First-principles data

r2SCAN gives the magnesium–vacancy complex (Mg_Zn–Vac_O) in InGaZnO₄ (space group P2/m) (no cation disorder, O site with first shell of 3 In + 1 Zn at mean distance 2.12 Å, net spin moment 0 μB in charge state +2 and 1 μB in charge state +1) (remark: one charge is never the lowest (negative U); the pair isn't bound at some charges) a ΔQ (+2/+1) of 5.92 amu^½ Å and a max. atomic displacement, +2/+1 of 0.45 Å.
r2SCAN+rVV10 predicts that one In adatom on unsupported graphene with a double vacancy whose 4 dangling bonds are each capped by one H (at its adsorption site) (remark: this method missed its lab check) has an out-of-plane distance from the centre plane of the sheet of 2.32 Å.
r2SCAN predicts that polar orthorhombic (Pca21) ZrO2 with Yb on 12.5% of the cation sites and compensating vacancies on 3.12% of the O sites (stress-free, one quasi-random Zr28Yb4O62 cell, uniform polarization reversal through the tetragonal structure) (remark: the same calculation in r2SCAN+rVV10 missed its lab check; real films switch at far lower fields) has a homogeneous-switching coercive field from the path's steepest slope, forward of 6.0 MV/cm and an intrinsic coercive field for backward switching, from the steepest slope of the energy path of 6.8 MV/cm.
rev-vdW-DF2 gives the band of the Si-O stretch of O bonded to Mo and Si (mixed with the Mo-O stretch of O bonded to Mo and Si; one mode per cell) at the reacting site after the step MoO2Cl2 → MoO2Cl* + Cl* on unpassivated Si(100) reconstructed into asymmetric dimers with p(2×2) periodicity (cell area 1.2 nm²) (remark: the product may have lower forms) a harmonic vibrational frequency of 730 cm-1.
LAK + Boltzmann transport with a constant mean free path predicts that orthorhombic MoGe₂ (geometry optimized at the r²SCAN level, axis convention b < a < c) (remark: the same calculation in r2SCAN missed its lab check) has an apparent carrier conc. n_Hall at 295 K (from magnitude of avg. RH) of 0.589 ×10²² cm⁻³ and a Hall mobility at 295 K divided by the mean free path in nm of 0.843 cm² V⁻¹ s⁻¹.
r2SCAN predicts that an O atom (bonded to 1 In and 2 Ga; to 2 In and 2 Ga without the defect; 3.77 Å from the defect) at interstitial H (charge +1; as a hydroxyl; nearest metals In at 2.4 Å, In at 2.6 Å, In at 2.7 Å, In at 2.7 Å and Ga at 2.9 Å) in amorphous In-Ga-O with In:Ga = 2:1 (remark: such values missed their lab check; a learned potential made the glass) has a NQCC C_Q for ¹⁷O of 4.44 MHz and an asymmetry parameter η of the electric field gradient tensor of 0.53.
scalar-relativistic r2SCAN gives a neutral Se atom interacting with a neutral Zr atom in vacuum (spin treatment: unrestricted, state: lowest found) a net number of unpaired electrons at 2.2 Å of 2.
PBEsol gives wurtzite GaN doped with 33.3% Gd on the cation sites (single-domain, fully relaxed Ga₃₂Gd₁₆N₄₈ supercell, one special quasi-random structure) (remark: not checked against measurements) an e33 of 1.62 C/m², an e31 of -0.65 C/m², an e15 of -0.35 C/m² and an effective thin-film piezoelectric coefficient e31,f of -1.51 C/m².
PBEsol gives rutile TiO₂ with 1 Mg substituting for Ti and 1 Mg interstitial per 16 formula units (energetically most favorable arrangement found, stress-free monoclinic cell (Cm), referred to ideal rutile axes with a ≤ b) (remark: the same calculation in r2SCAN+rVV10 missed its lab check; the rutile cell can't hold a distortion that may lower it; undoped rutile TiO2 comes out much too soft) a frequency of the soft mode polarized along a of 124 cm-1, a wavenumber of the soft transverse optical phonon polarised along b of 84 cm-1, a soft-mode frequency along the c axis of 179 cm-1, a ratio of the soft-mode dielectric strength to the ionic permittivity along a of 0.12, a soft-mode fraction of the ionic dielectric constant along b of 0.20 and a soft-mode fraction of the ionic dielectric constant along c of 0.10.
r2SCAN + T-matrix and Boltzmann transport gives interstitial O in zinc-blende GaAs (space group F-43m) (neutral, 1e20 defects/cm³) (remark: this method missed its lab check; rough, as an atom is too loosely held to be harmonic; its structure depends on the supercell's size) a κ_lat(200 K) of 42.6 W/m·K, a κ_lat(400 K) of 23.1 W/m·K and a κ_lat(600 K) of 15.6 W/m·K.
ωB97X-D3(BJ) gives gaseous ZnMe(SMe)⁺ (doublet, cation of: (methanethiolato)(methyl)zinc) a zero-point vibrational energy (ZPVE) of 2.017 eV.
rev-vdW-DF2 predicts that MeSO3H adsorbed on TiN(111), with a full layer of O in the places of the next N, and H on one O in three (coverage 1.08 per nm², intact) (remark: not checked against measurements; an idealized termination; at best metastable, as a reacted form is lower in r2SCAN+rVV10) has an adsorption energy (negative if bound) of -1.06 eV.
PBEsol on rescaled r2SCAN geometries gives a free-standing 1.24 nm thick (111) film of NiSi2 (space group Fm-3m) (12 atomic layers, both faces Si-terminated and cut 0.78 Å above the next Ni layer, with 8 H atoms/nm² adsorbed in an ordered layer on the top face, 300 K, current along [1-21]) (remark: not checked against measurements) a ballistic conductance per unit width of 8.15 G₀/nm, a Sharvin conductance per unit cross section GSh/A of 0.507 ×10¹⁵ S/m², an area-normalized ballistic conductance relative to bulk of 0.834, an electrical conductivity normalized to the bulk value for the same constant relaxation time of 0.795 and a ballistic conductance normalized to the clean-film value in the same crystallographic direction of 0.951.
PBEsol gives the band of the rock of CH3 bonded to C (mixed with the wag of CH2 bonded to C and Si; C-C stretch of CH2 bonded to C and Si; the higher in wavenumber of 2 such; one mode per cell) at the reacting site after the step O-H* + Si(nPr)Cl3 → O-Si(nPr)Cl2* + HCl on α-cristobalite SiO2(101) with 4.9 single silanols per nm² (1.6 nm² cell) (remark: such values missed their lab check in r2SCAN+rVV10; the product may have lower forms) a harmonic vibrational frequency of 1056 cm-1.
r2SCAN gives diffusion of the Rh vacancy along the Σ5 (310)[001] symmetric tilt grain boundary in CsCl-type RhAl (remark: not checked against measurements) a barrier height for diffusive migration along [001] of 1.91 eV, a barrier height for diffusive migration along [13̄0] of 4.00 eV, a migration barrier along the easiest direction, referenced to bulk of -1.72 eV and a migration barrier in the easiest direction minus the bulk's, plus the segregation energy of -1.98 eV.
r2SCAN predicts that R3m InGaZnO₄ with 11.1% of the Zn atoms replaced by Mg (1.4×10²¹ cm⁻³) (crystal with separate Ga and Zn layers, neutral dopants in a periodic supercell, undoped r2SCAN lattice parameters, without SOC) (remark: not checked against measurements) has a root-mean-square matrix element for electron scattering by dopants, multiplied by the cell volume, at wavevector transfer 0.73 Å⁻¹ and 1.51 eV from the band edge of 16 eV Å³.
B2GP-PLYP-D3(BJ)//ωB97X-D3(BJ) gives gaseous BHEt2 (name: diethylborane) a vertical IE of 10.47 eV and an IP_ad of 9.54 eV.
r2SCAN with HSE06 band edges predicts that Ba on C's site in C (space group Fd-3m) (remark: not converged with the cell's size; an unsure finite-size correction; the host's gap may be too narrow) has a (+/2+) CTL above the VBM of 1.48 eV and a (+/2+) CTL below the CBM of 3.82 eV.
PBEsol gives CrB-type HfAl (remark: not checked against measurements) a (ħω_p,a)² of 39.8 eV², a ħ²ω_p² (Drude, E ∥ b) of 11.5 eV² and a cc component of the squared intraband plasma frequency, (ħω_p,cc)² of 13.8 eV².
r2SCAN+rVV10 predicts that wurtzite ZnO with Li on 4.17% of the cation sites and Sc on 4.17% of the cation sites (stress-free, one quasi-random Zn44Li2Sc2O48 cell, single domain) has a clamped-ion e33 of -0.67 C/m², an ion-relaxation contribution to e33 of 2.08 C/m² and a frozen-ion elastic constant C33 of 302 GPa.
HSE06 gives a copper dopant on a titanium site in antiferrodistortive SrTiO₃ (charge -1, spin 1, about C1 symmetry, nucleus: Ti with 6 O at 1.91 to 2.01 Å, 3.9 Å from the atom with the most spin, mean of 3 alike) (remark: hardly checked against measurements for such a metal; some of the distortion may be the host's own) a ⁴⁷Ti hyperfine matrix eigenvalue with the smallest absolute value of -3.41 MHz, a principal value of A(⁴⁷Ti) with the second-largest magnitude of -3.45 MHz, a ⁴⁷Ti hyperfine matrix eigenvalue with the largest absolute value of -6.14 MHz and an a_iso^core(⁴⁷Ti) of 0.30 MHz.
PBE0-D3(BJ)//ωB97X-D3(BJ) gives the gas-phase dissociation SnCl3I → SnCl3 + I (remark: not checked against measurements) a 0 K bond dissociation energy of 2.41 eV.
rev-vdW-DF2 gives the reaction CHCHCH* → CHCHC* + H* on Ni-terminated δ-Ni2Si(100) (axes b < a < c) (remark: this method missed its lab check) a forward activation barrier from the adsorbed reactant of 0.65 eV.
r2SCAN+rVV10 + transition-state theory with a kT/h prefactor predicts that N_2O≡Si dangling bond near the Si(001)/Si₂N₂O interface (3.4 Å into the amorphous Si2N2O from interface 2, total charge 0, reaction: Si• + H2 → Si-H + H) (remark: one path at one site in one model; the released atom ends up bonded, not free; not checked against measurements) has a lg(kf/s⁻¹), ZPE-corrected, at 125 °C of 4.5 and a lg(kf/s⁻¹), ZPE-corrected, at 400 °C of 8.2.
rev-vdW-DF2//r2SCAN+rVV10 predicts that MoCl5 adsorbed on a full inhibitor layer of octylphosphonic acid (bound by OctPO3H2 + NH2* → PC8H18O3* + NH3; 4.3 per nm²) on amorphous Si₃N₄ with 4.3×10¹⁴ cm⁻² NH₂ and 4.3×10¹⁴ cm⁻² NH (1.16 nm² supercell) (remark: not checked against measurements; one patch of a glass that a learned potential made; the slab has a lower form) has a ΔE_ads for the molecularly adsorbed state (negative = stable) of -0.45 eV.
B2GP-PLYP-D3(BJ)//ωB97X-D3(BJ) predicts that gaseous InH3(NHMe2) (name: (dimethylamine)trihydridoindium) (remark: not checked against measurements; the ion is at best metastable; a dipole-bound anion wouldn't show in this basis) has an AEA (anion consists of loosely bound fragments) of -0.19 eV.
rev-vdW-DF2 gives an adlayer of MoCp on Mo/Si-terminated tetragonal MoSi2(110) (surface cell area 1.61 nm²) (remark: not checked against measurements; lies above a mixture of thinner and denser layers in rev-vdW-DF2) an adsorbate formation energy averaged over the layer, 1.2 nm⁻², with chemical potentials set by Mo(s), CH₄(g) and H₂(g) of 4.74 eV and an adsorbate formation energy averaged over the layer, 3.1 nm⁻², with chemical potentials set by Mo(s), CH₄(g) and H₂(g) of 4.94 eV.
PBEsol gives the band of the bend of OH bonded to two Al (the lower in wavenumber of 2 such; 2 modes per cell) at the reacting site before the step O-H* + Hf(OMe)4 → O-Hf(OMe)3* + MeOH on (0001)-oriented α-Al₂O₃ with a hydroxylated surface (15.3 bridging OH sites/nm²) (cell area 1.4 nm²) (remark: such values missed their lab check in r2SCAN+rVV10; less sure, as it couples to atoms that were held) an intensity-weighted mean harmonic frequency of 761 cm-1.
r2SCAN + harmonic transition-state theory predicts that a C dangling bond (three Si back bonds) near the interface of SiO₂ with the polar faces of 4H-SiC (0.8 Å into the 4H-SiC from interface 2, the C face, (000-1), of 4H-SiC against SiO2, total charge 0, reaction: C• + H2 → C-H + H) (remark: one path at one site in one model; only H's modes are counted; no tunnelling; the same calculation in HSE06 missed its lab check) has a ratio of forward rate constants for H and D, kf(H)/kf(D), at 125 °C of 3.2, a ratio of forward rate constants for H and D, kf(H)/kf(D), at 400 °C of 2.5, a KIE (kH/kD) of the reverse reaction at 125 °C of 2.2 and a KIE (kH/kD) of the reverse reaction at 400 °C of 1.8.
ωB97M-V/SMD//B3LYP-D4 gives silicon-germanium bond oxidation by an aqueous etchant of H₂O₂ plus NH₃ in the Si(GeH₃)(OH)₂-GeH₃ cluster used to model SiGe (stepwise oxidation mechanism, with 3 additional explicit waters, etchant as a preformed complex at 1 M) (remark: this method missed its lab check) a reactant-complex free energy at 25 °C, referenced to the free reactants of 16.7 kJ mol⁻¹, a relative Gibbs energy of TS1 (Si-O bond forming and H transfer, 25 °C, separated reactants taken as zero) of 41.1 kJ mol⁻¹, a ΔG of the adduct intermediate with respect to the separate reactants at 25 °C of 25.1 kJ mol⁻¹, a TS2 free energy at 25 °C referenced to infinitely separated reactants (Ge-O bond making, Si-Ge and O-O bond breaking, H transfer) of 42.7 kJ mol⁻¹ and a Gibbs free energy change from the separated reactants to the product complex at 25 °C of -446.3 kJ mol⁻¹.
PBEsol gives Mo substituting for Si at the coincidence interface of tetragonal MoSi2(110) with Ru(0001) (one antisite atom per 1.24 nm², matched at 7:19 surface cells, rotated by 4.2°, Ru strained by 1.6% and 1.3%) (remark: not checked against measurements; an idealized interface, with no sites tried inside the Ru) a min E_seg vs. substitutional solute in bulk MoSi₂ (E_seg < 0: segregation favored) of -2.81 eV.
r2SCAN+rVV10//rev-vdW-DF2 gives Hf(NH)I₃/HfN(100) with mixed Hf/N termination (remark: the same calculation in rev-vdW-DF2 missed its lab check; the program warned about an electronic state) a formation energy ΔEf with respect to solid hafnium and gaseous HI, NH₃ and H₂ of -10.02 eV.